Simulation summary

PET-OMat-S+D3(BJ) (machine-learned potential) run on rhombohedral MgZrN2 in R-3m finished: ΔE_f = -1.58 eV atom⁻¹
PET-OMat-S (machine-learned potential) run on rhombohedral ordered In0.2Ga0.8P0.6As0.4 in R3m finished: ΔE_f = -0.33 eV atom⁻¹